DFT results

- ordered PtNiGe0.5Si1.5 (Pm, no. 6), +0.8% biaxial strain in the (001) plane: r²SCAN density of states within about 0.2 eV of the Fermi level 0.217 states/eV per atom
- Hf2Ag (I4/mmm, no. 139), at 1.5 GPa: GGA-PBE density of states within about 0.2 eV of the Fermi level 0.411 states/eV per atom, mean Fermi velocity 4.710 10⁵ m/s
- ScMg (Pm-3m), on the lattice of ScAg: LDA density of states within about 0.2 eV of the Fermi level 1.171 states/eV per atom, mean Fermi velocity 2.989 10⁵ m/s
- Pb4Ge5C (R3m, no. 160): GGA-PBEsol density of states within about 0.2 eV of the Fermi level 0.253 states/eV per atom
- Ti (Im-3m): AM05 density of states within about 0.2 eV of the Fermi level 2.171 states/eV per atom, mean Fermi velocity 3.095 10⁵ m/s
- Ta3Zr2NbN3 (Cm, no. 8): r²SCAN density of states within about 0.2 eV of the Fermi level 0.302 states/eV per atom
- MgZrRuIn (P4mm, no. 99), +1.5% uniaxial strain along [110]: GGA-PBEsol density of states within about 0.2 eV of the Fermi level 0.495 states/eV per atom, mean Fermi velocity 4.240 10⁵ m/s, energy relative to the unstrained cell 1.570 meV/atom, uniaxial stress, positive in tension 1.893 GPa
- ordered Sn0.625Si0.375 (P3m1, no. 156): GGA-PBE density of states within about 0.2 eV of the Fermi level 0.142 states/eV per atom
- ThCr2Si2-type BaRh2As2 (I4/mmm, no. 139), -1% uniaxial strain along [100]: GGA-PBEsol density of states within about 0.2 eV of the Fermi level 0.635 states/eV per atom, energy relative to the unstrained cell 0.769 meV/atom, uniaxial stress, positive in tension -1.141 GPa
- TiAlO3 (R3c), +3% uniaxial strain along [1-100]: GGA-PBEsol density of states within about 0.2 eV of the Fermi level 0.507 states/eV per atom, spin polarisation near the Fermi level 99.77 %, largest spin moment on one atom 0.675 μB, energy relative to the unstrained cell 6.183 meV/atom, uniaxial stress, positive in tension 6.925 GPa
- AlRh (C2/m, no. 12): GGA-PBEsol density of states within about 0.2 eV of the Fermi level 0.508 states/eV per atom, mean Fermi velocity 5.028 10⁵ m/s
- Pt2Ge (P6_3/mmc, no. 194), at 15 GPa: GGA-PBEsol density of states within about 0.2 eV of the Fermi level 0.623 states/eV per atom